With r2SCAN+rVV10, we obtain for the (100) surface of Cu2BeSiS4 in I-4 an ionization potential (semilocal DFT) of 6.31 eV and an E_vac − E_CBM (semilocal DFT) of 4.20 eV.
Calculations on the BaGe2Ru2(111) surface in Fddd with RPBE yield an energy of hydrogen adsorption with the revised Perdew–Burke–Ernzerhof (RPBE) functional of -0.798 eV, an adsorption energy of CO calculated with the RPBE functional of -2.34 eV and a ΔE_H* − ΔE_CO* from RPBE of 1.54 eV.
With G0W0 from r2SCAN, we obtain for Mg2N3Ta in Cmc2_1 (start: r²SCAN) a lowest direct QP gap from one-shot GW starting from r2SCAN of 4.89 eV and a ΔE_g (direct minus fundamental, G0W0 from r²SCAN) of 0.20 eV.
Calculations on the HgRb2Se4Si(100) surface in I-42m with DFT (r2SCAN) yield a surface energy σ of 0.22 J m⁻².
Calculations on CdC6H6O6N2·5H2O in C2/c with G0W0 with spin-orbit coupling yield a calculated band-gap energy of 7.23 eV.
With DFT (r2SCAN), we obtain for LaN4Ta2 in Pnma a calculated density of 10.55 g/cc, an energy above the lowest-energy combination of other phases of 52 meV per atom, a cohesive energy of the solid of 6.97 eV per atom and an electronic density of states at the Fermi level N(E_F) of 0.38 per eV per atom.
Calculations on In3Sc2 in P4/m with DFT (r2SCAN) yield a shear modulus of 42 GPa and a Young's modulus of 104 GPa.
Calculations on monoclinic InNbO4 (face: (0 1 0), atoms: as cut) with a search for surface states (r2SCAN) yield a calculated energy range of the band gap covered by surface states of 0.72 eV, a calculated intrusion of filled surface bands into the bulk gap of 0.02 eV and a calculated extension of empty surface states into the gap from the conduction band edge of 0.70 eV.
In the lab, Os (P63/mmc) shows a bulk modulus of 373 GPa (polycrystal, 298 K). With DFT (r2SCAN), we obtain for fcc Os a bulk modulus K of 421 GPa.
With r2SCAN+DMFT on the frontier bands at 600 K, paramagnetic, we obtain for Ba2MoO6Y in Fm-3m (bands: r2scan, kelvin: 600) a paramagnetic-state persistent on-site moment (one Cartesian component) from dynamical mean-field theory on the frontier bands of 1 Bohr magnetons.
Calculations on N2O11Sr2Ti6 in C2/m with DFT (r2SCAN) yield a shear modulus of 70 GPa and a Young's modulus of 180 GPa.
Calculations on Cu4KS4 in P-3m1 with DFT (r2SCAN) yield a bulk modulus K of 66 GPa.